Within PBE0-D3(BJ)/SMD//B3LYP-D4, the aqueous cleavage of the Si-O bond of Si(OH)3-OGa(OH)2(H2O) (a cluster model of a silicate of Ga) by F⁻ (3 further explicit waters, etchant at 1 mol/L, associative path) (remark: this method missed its lab check; the change with temperature is unreliable; a lower path may exist; the metal has fewer neighbors than in many solids, so may react far more easily than its film; the metal may hold too few waters; forms with a further bridge, which can be much lower, were left out) is found to have a per-bond log10 TST rate (rate in s⁻¹) for 1 M etchant at T = 80 °C of 1.7.